Relaxed structures from a DFT study of the W vacancy on Si/W-terminated C11b WSi2(110)

They can include metastable forms and reference structures, such as a clean host or a free molecule. Learned potentials proposed many of the starting structures, and made any amorphous part.

A slab (Si120W59), relaxed in r2SCAN with the first 72 atoms held:
179
Lattice="0.1087 -15.7009 0 13.4892 7.8505 0 0 0 24" pbc="T T F"
W 2.339 -11.776 6.5
Si 0.083 -10.461 6.5
Si 4.597 -10.461 6.5
Si 2.311 -9.165 6.5
Si 6.825 -9.165 6.5
W 0.054 -7.851 6.5
W 4.569 -7.85 6.5
W 9.083 -7.85 6.5
Si 2.313 -6.536 6.5
Si 6.827 -6.536 6.5
Si 11.342 -6.536 6.5
Si 4.54 -5.24 6.5
Si 9.055 -5.24 6.5
Si 13.569 -5.24 6.5
W 2.284 -3.925 6.5
W 6.799 -3.925 6.5
W 11.313 -3.925 6.5
Si 0.028 -2.611 6.5
Si 4.543 -2.611 6.5
Si 9.057 -2.611 6.5
Si 2.256 -1.314 6.5
Si 6.771 -1.314 6.5
Si 11.285 -1.314 6.5
W 0 0 6.5
W 4.514 0 6.5
W 9.029 0 6.5
Si 2.258 1.314 6.5
Si 6.773 1.314 6.5
Si 11.287 1.314 6.5
Si 4.486 2.611 6.5
Si 9.001 2.611 6.5
Si 13.515 2.611 6.5
W 6.745 3.925 6.5
W 11.259 3.925 6.5
Si 9.003 5.24 6.5
Si 11.231 6.536 6.5
Si 1.225 -12.424 8.771
Si 3.453 -11.127 8.771
W 1.197 -9.813 8.771
W 5.711 -9.813 8.771
Si 3.455 -8.499 8.771
Si 7.969 -8.499 8.771
Si 1.168 -7.202 8.771
Si 5.683 -7.202 8.771
Si 10.197 -7.202 8.771
W 3.427 -5.888 8.771
W 7.941 -5.888 8.771
W 12.456 -5.888 8.771
Si 1.17 -4.574 8.771
Si 5.685 -4.574 8.771
Si 10.199 -4.574 8.771
Si 3.398 -3.277 8.771
Si 7.913 -3.277 8.771
Si 12.427 -3.277 8.771
W 1.142 -1.963 8.771
W 5.657 -1.963 8.771
W 10.171 -1.963 8.771
Si 3.401 -0.648 8.771
Si 7.915 -0.648 8.771
Si 12.43 -0.648 8.771
Si 1.114 0.648 8.771
Si 5.628 0.648 8.771
Si 10.143 0.648 8.771
W 3.372 1.963 8.771
W 7.887 1.963 8.771
W 12.401 1.963 8.771
Si 5.631 3.277 8.771
Si 10.145 3.277 8.771
Si 7.859 4.574 8.771
Si 12.373 4.574 8.771
W 10.117 5.888 8.771
Si 12.375 7.202 8.771
Si 4.601 -13.084 11.041
W 2.338 -11.783 11.028
Si 0.074 -10.466 11.035
Si 4.588 -10.463 11.043
Si 2.313 -9.16 11.036
Si 6.829 -9.161 11.043
W 9.091 -7.865 11.049
W 4.566 -7.849 11.023
Si 2.304 -6.536 11.037
Si 6.818 -6.539 11.038
Si 0.035 -5.237 11.029
Si 4.544 -5.23 11.034
Si 9.06 -5.239 11.036
Si 13.573 -5.243 11.038
W 2.29 -3.925 11.01
W 6.797 -3.92 11.015
W 11.316 -3.935 11.03
Si 0.019 -2.613 11.048
Si 4.536 -2.61 11.037
Si 9.051 -2.614 11.031
Si 2.266 -1.302 11.023
Si 6.778 -1.305 11.032
Si 11.287 -1.312 11.032
W 4.518 0.012 11.025
W 9.024 0.01 11.021
W 13.538 0.001 11.027
Si 2.253 1.303 11.046
Si 6.771 1.318 11.047
Si 11.274 1.313 11.032
W 6.749 3.927 11.043
W 11.258 3.928 11.031
W 13.484 7.848 11.036
Si 11.34 -6.556 11.055
Si 9.011 2.623 11.063
Si 9.013 5.24 11.081
Si 11.251 6.531 11.107
W 1.185 -1.995 13.198
Si 1.214 -15.04 13.309
W 3.465 -13.739 13.307
Si 1.206 -12.422 13.306
Si 5.728 -12.418 13.335
Si 3.438 -11.129 13.332
Si 7.964 -11.119 13.337
W 1.194 -9.819 13.263
W 5.695 -9.808 13.283
Si 3.442 -8.499 13.312
Si 7.951 -8.481 13.334
Si 1.181 -7.208 13.319
Si 5.67 -7.189 13.322
Si 10.19 -7.189 13.327
W 3.423 -5.878 13.27
W 7.92 -5.864 13.258
W 12.446 -5.883 13.304
Si 1.166 -4.58 13.335
Si 5.667 -4.569 13.308
Si 10.175 -4.552 13.318
Si 7.907 -3.263 13.302
Si 12.415 -3.259 13.319
Si 3.406 -3.246 13.33
W 5.672 -1.956 13.263
W 10.156 -1.948 13.252
Si 3.399 -0.669 13.318
Si 12.427 -0.66 13.314
Si 7.906 -0.645 13.322
Si 5.627 0.65 13.321
Si 10.13 0.651 13.3
W 12.391 1.939 13.27
W 7.896 1.983 13.315
Si 12.416 4.489 13.284
Si 10.163 3.29 13.351
W 10.128 5.889 13.401
Si 12.508 -8.471 13.548
W 0.061 -7.838 15.45
W 4.519 -7.829 15.444
W 6.775 -3.907 15.424
Si 1.162 -0.746 15.414
W 2.285 -11.815 15.459
W 6.823 -11.73 15.482
W 9.014 -7.725 15.466
W 2.236 -3.885 15.477
W 11.274 -3.865 15.452
W 4.51 -0.019 15.451
W 9.043 -0.002 15.463
Si 11.335 1.14 15.506
W 12.862 5.476 15.468
Si 4.555 -13.081 15.634
Si 0.089 -10.412 15.611
Si 4.566 -10.433 15.615
Si 8.906 -10.276 15.592
Si 2.279 -9.19 15.606
Si 6.715 -9.101 15.623
Si 2.315 -6.458 15.599
Si 6.769 -6.468 15.601
Si 11.202 -6.349 15.552
Si 4.48 -5.213 15.61
Si 8.972 -5.187 15.622
Si 13.46 -5.063 15.556
Si 4.541 -2.625 15.603
Si 9.026 -2.57 15.582
Si 6.726 -1.362 15.618
Si 11.242 -1.333 15.601
Si 2.365 1.306 15.645
Si 6.679 1.267 15.621
Si 13.514 2.571 15.606
Si 8.685 2.453 15.792
Si 10.963 -9.088 16.03
Si 0.485 -3.585 17.251
